Crystal	Space group	System	Functional	net spin moment [μB/atom]
FePt6Hg	P4/mmm	on the lattice of FePt6Zn	PBEsol	0.5